| formula | symmetry | method | result |
|---|---|---|---|
| NbPt$_2$Ti | P4/mmm, no. 123 | DFT-r2SCAN | quadrupole coupling size (Ti) 0.373 MHz; highest NQR line (Ti) 0.080 MHz; field gradient Vzz (Nb) 0.88 ×10²¹ V/m² |
| Au$_3$Ga$_6$La$_2$ | P$\bar{6}$2m, no. 189 | DFT-r2SCAN | quadrupole coupling size (Au) 53.3 MHz; highest NQR line (Au) 28.3 MHz |
| Al$_2$Au$_4$Sr | I4/mmm, no. 139 | DFT-r2SCAN | quadrupole coupling size (Au) 203 MHz; highest NQR line (Au) 103 MHz |
| ClCuHgTe | Pbam, no. 55 | r2SCAN+rVV10 | quadrupole coupling size (Hg) 497 MHz; highest NQR line (Hg) 249 MHz |
| AuCuS$_4$ | P2$_1$/m, no. 11 | DFT-r2SCAN | quadrupole coupling size (Au) 330 MHz; highest NQR line (Au) 166 MHz |
| La2Cu4AuSi3 | P-4m2 | DFT-r2SCAN | quadrupole coupling size (Au) 346 MHz; highest NQR line (Au) 173 MHz |
| C$_6$H$_{13}$HgNO$_2$Se | P2$_1$, no. 4 | r2SCAN+rVV10 | quadrupole coupling size (Hg) 761 MHz; highest NQR line (Hg) 381 MHz |
| Ir$_3$LaSi$_2$ | P6/mmm, no. 191 | DFT-r2SCAN | quadrupole coupling size (Ir) 197 MHz; highest NQR line (Ir) 105 MHz |
| GeIr$_2$La$_4$ | I$\bar{4}$2d, no. 122 | DFT-r2SCAN | quadrupole coupling size (Ir) 615 MHz; highest NQR line (Ir) 310 MHz |
| AuBe$_3$Ir$_2$ | P4/mmm, no. 123 | DFT-r2SCAN | quadrupole coupling size (Au) 307 MHz; highest NQR line (Au) 154 MHz |
| CrIr$_3$Na$_4$S$_8$ | R$\bar{3}$m, no. 166 | DFT-r2SCAN | quadrupole coupling size (Ir) 168 MHz; highest NQR line (Ir) 95.6 MHz |
| Ca$_2$Pt$_3$Si$_4$Ta | P$\bar{4}$m2, no. 115 | DFT-r2SCAN | quadrupole coupling size (Ta) 302 MHz; highest NQR line (Ta) 64.6 MHz |
| Ca$_2$GaIr$_2$ | C2/c, no. 15 | DFT-r2SCAN | quadrupole coupling size (Ir) 573 MHz; highest NQR line (Ir) 293 MHz |
| Cu$_2$HgS$_2$SnTe$_2$ | Fmm2, no. 42 | r2SCAN+rVV10 | quadrupole coupling size (Hg) 49.7 MHz; highest NQR line (Hg) 24.9 MHz |
| IrLa | Pnma, no. 62 | DFT-r2SCAN | quadrupole coupling size (Ir) 365 MHz; highest NQR line (Ir) 183 MHz |
| AuLaNi$_2$ | Pmma, no. 51 | DFT-r2SCAN | quadrupole coupling size (Au) 327 MHz; highest NQR line (Au) 165 MHz |
| AuGa$_4$Pd$_3$Sr$_2$ | P$\bar{4}$m2, no. 115 | DFT-r2SCAN | quadrupole coupling size (Au) 239 MHz; highest NQR line (Au) 119 MHz |
| CCa$_2$Ir | P4/mmm, no. 123 | DFT-r2SCAN | quadrupole coupling size (Ir) 1751 MHz; highest NQR line (Ir) 876 MHz |
| Ca2Ni3IrGa4 | P-4m2 | DFT-r2SCAN | quadrupole coupling size (Ir) 307 MHz; highest NQR line (Ir) 154 MHz |
| AuCu$_4$Mn | Pmmm, no. 47 | DFT-r2SCAN | quadrupole coupling size (Au) 131 MHz; highest NQR line (Au) 75.4 MHz |
| Al$_2$Hf$_3$Ir$_2$NiZn | Amm2, no. 38 | DFT-r2SCAN | quadrupole coupling size (Ir) 763 MHz; highest NQR line (Ir) 382 MHz |
| Cs$_2$OsP$_2$ | Ibam, no. 72 | r2SCAN+rVV10 | quadrupole coupling size (Os) 131 MHz; highest NQR line (Os) 70.6 MHz |
| Au$_2$GdZn$_3$ | P6/mmm, no. 191 | DFT-r2SCAN | quadrupole coupling size (Au) 161 MHz; highest NQR line (Au) 80.7 MHz |
| Ag$_4$Au$_2$Sr | Cmmm, no. 65 | DFT-r2SCAN | quadrupole coupling size (Au) 424 MHz; highest NQR line (Au) 212 MHz |
| BaBiGeIr | P4/nmm, no. 129 | r2SCAN+rVV10 | quadrupole coupling size (Ir) 141 MHz; highest NQR line (Ir) 70.5 MHz |
| HgK$_2$Np$_3$O$_{12}$ | C2/m, no. 12 | DFT-r2SCAN | quadrupole coupling size (Hg) 567 MHz; highest NQR line (Hg) 284 MHz |
| Ge$_4$IrLa$_2$Pd$_3$ | P$\bar{4}$m2, no. 115 | DFT-r2SCAN | quadrupole coupling size (Ir) 174 MHz; highest NQR line (Ir) 87.0 MHz |
| CaIrSiO6 | P-31c | DFT-r2SCAN | quadrupole coupling size (Ir) 174 MHz; highest NQR line (Ir) 86.9 MHz; field gradient Vzz (Si) 0.47 ×10²¹ V/m² |
| GeIr$_3$Mg$_2$ | R$\bar{3}$m, no. 166 | DFT-r2SCAN | quadrupole coupling size (Ir) 516 MHz; highest NQR line (Ir) 258 MHz |
| AuKTe$_3$Th | Cmcm, no. 63 | r2SCAN+rVV10 | quadrupole coupling size (Au) 59.7 MHz; highest NQR line (Au) 30.3 MHz |
| Ba$_5$BiIn$_2$ | I4/mcm, no. 140 | DFT-r2SCAN | quadrupole coupling size (Bi) 76.9 MHz; highest NQR line (Bi) 12.8 MHz |
| Hf4IrAs | P4/mcc | DFT-r2SCAN | quadrupole coupling size (Ir) 413 MHz; highest NQR line (Ir) 206 MHz |